Computed values

Task: estimate the perturbation theory (r2SCAN) result for TlLaF$_{4}$ [P4/mmm].
Answer: electronic permittivity, as AMSET was given it 2.8

Task: estimate the DFT (r2SCAN) result for the (130) surface of C49 TiSi2 [Cmcm].
Answer: work function 4.35 eV
When TiSi2 (Fddd) is measured, the work function is 3.95 eV.

Q: What does DFT (r2SCAN) give for the (1 2 1) orthorhombic LaYO$_{3}$ surface?
A: The surface energy is 1.13 J/m2.

Q: What does strained cells' levels (r2SCAN, without spin-orbit coupling) give for LiMg2InTe4 [I-42m]?
A: The holes' deformation potential is 1.1 eV.